First-principles data

* clean m-HfO2(001), Cl atom (bonded to Ti, and to 2 Hf of the surface) of intact adsorbed TiCl4, coverage = 0.95/nm2: HSE06 ΔSCF on r2SCAN+rVV10 geometries (remark: its lab check passed, but had no case like this; the surface is metastable, as it has a lower form; at best metastable, as a reacted form is lower) core-level Cl 2p3/2 binding energy (from the vacuum level of the adsorbate-free surface, calibrated to one measured line) 204.98 eV
* silanol-terminated SiO2 (α-cristobalite, (101) face) with 4.9 single ≡Si–OH sites per nm², Cl atom (in ClH2NOV; bonded to V) of the adsorbed product of the step O-VOCl2* + NH3 → O-VOCl(NH2)* + HCl (earlier: VOCl3 binds at O-H and loses Cl as HCl), coverage = 0.61/nm2: r2SCAN ΔSCF on r2SCAN+rVV10 geometries (remark: its lab check passed, but had no case like this; the product may have lower forms) core-level Cl 2p3/2 binding energy (from the vacuum level of the adsorbate-free surface, calibrated to one measured line) 204.94 eV
* pristine α-Al2O3(0001), Cl atom (in Cl2Si; bonded to Si, and to Al of the surface; Cl-Si 2.17 Å, Cl-surface Al 2.39 Å) of the adsorbed product of the step SiCl3* → SiCl2* + Cl* (earlier: Si2Cl6 dissociates at its bond to SiCl3; SiCl3 = trichlorosilyl), coverage = 0.73/nm2: PBEsol ΔSCF on r2SCAN+rVV10 geometries (remark: its lab check passed, but had no case like this; the product may have lower forms) core-level Cl 2p3/2 binding energy (from the vacuum level of the adsorbate-free surface, calibrated to one measured line) 205.88 eV